crystal; space group; system; functional; remark; result; expt.
WS2 (tungsten(IV) sulfide); -; 2D slab; LDA; -; average in-plane Young's modulus Y2D 153.4 N/m; -
W2Hf3C5; I-4m2; -; SCAN; doubtful: it includes the strain energy of another functional's geometry; E_f -0.1 eV/atom; -
W2NbSi6; No. 69; -1% uniaxial strain along [001]; PBEsol; -; "a-axis length 4.558 Å; lattice parameter b 7.942 Å; lattice constant c 13.53 Å; calculated density 8.530 g/cm3; mean distance to the closest neighbouring atom 2.605 Å; shortest W nearest-neighbour distance 2.597 Å"; -
CuMg2GeO4; No. 8; -1.5% uniaxial strain along [001]; rev-vdW-DF2; -; "first-shell Mg bond distance (max.) 2.164 Å; average transverse strain 0.337 %"; -
RuBC; No. 187; -; PBE; not the ground state; "calculated density 7.606 g/cm3; mean distance to the closest neighbouring atom 1.925 Å; a-axis length 2.732 Å; lattice constant c 4.184 Å; average nearest-neighbor distance at the 12-coordinate Ru site 2.620 Å"; -
2H beta-gallium monoselenide; -; +2.4% biaxial strain in the (0001) plane; PBE+D3(BJ); -; effective mass of electrons 0.07 m₀; unstrained GaSe (hexagonal, P63/mmc): electron mass = 1.6 m_e (along c)
rutile tungsten(IV) oxide; -; -; r2SCAN; without LO-TO splitting; ω_max(Γ) 729 cm^-1; -
Cd2SeS; Pmn21; +1% biaxial strain in the (001) plane; revPBE; -; effective mass of electrons 0.09 m₀; -
AlGaSc3N5; No. 107; +1.5% biaxial strain in the (001) plane, other dimensions held; r2SCAN; -; calculated bandgap 0.8 eV; -
YSc2N3; No. 139; -; PET-OMat-S (machine-learned potential); -; K0 174 GPa; -
ScIn3O6; Cm; -; PBEsol; -; calculated bandgap 1.9 eV; -
ordered Sc0.5In0.5N; No. 166; -; r2SCAN; -; V/N 12 Å3/atom; -